First-principles data

Compound; System; Theory; Remark; Result
bare tungsten(110); "reaction Hf(NO3)4 → HfN4O12* (with its ring open) at a full inhibitor layer of aniline (bound by aniline → C6H6N* + ½ H2; 2.0 per nm²), 1.48 nm² cell, gas at 10 Pa"; transition-state theory on optB88-vdW//r²SCAN+rVV10; "not checked against measurements; from a constrained structure, not a true saddle; with estimated vibrations"; log10 of the probability of reaction per gas-surface collision at 250 °C 0.0
vacancy-compensated Pb-doped Pca2₁ Hf0.5Zr0.5O2, Pb on 6.25% of cation sites and vacancies on 3.12% of O sites; stress-free, one quasi-random Hf15Zr15Pb2O62 cell, uniform polarization reversal with the polar and spacer layers swapping roles; DFT (PBEsol); "the same calculation in r2SCAN+rVV10 missed its lab check; real films switch at far lower fields"; "intrinsic coercive field from the maximum slope of the switching path, forward 10.5 MV/cm; intrinsic coercive field from the maximum slope of the switching path, backward 3.2 MV/cm"